Task: estimate the r2SCAN+rVV10 on rev-vdW-DF2 geometries result for an ordered monolayer of the alcohol C8H18O (R-OH → RO* + H*, R = octyl, H* on a surface anion) on uncoated rutile-phase TiO2(110) (molecular coverage 2.61 nm⁻², 1 per periodic cell) (remark: not checked against measurements; sensitive to the slab's thickness).
Answer: reaction energy per molecule relative to the uncoated surface and gas-phase molecules (negative = favorable) -1.82 eV